First-principles data

titanium disilicide in Cmcm, I interstitial defect, I kicks out one Si and occupies its site, I2 partial pressure of 1 bar, neglecting compound formation | r²SCAN+rVV10 on rescaled r²SCAN geometries (remark: not checked against measurements; the lowest interstitial has a host atom off its site, which may take a high barrier to reach; the small cell strains the interstitial, raising its energy) | log₁₀ solubility of I (I/host atomic ratio) at 100 °C: -121.1 | log₁₀ solubility of I (I/host atomic ratio) at 400 °C: -69.4 | log₁₀ solubility of I (I/host atomic ratio) at 800 °C: -45.4